- trigonal Hf2TiS4Se2 (space group P-3m1): MACE-MPA-0+D3(BJ) (machine-learned potential) bulk modulus 43 GPa
- tetragonal Ra2ZrO4 (radium zirconium oxide) (space group I4/mmm): DFT (PBEsol) bulk modulus 109 GPa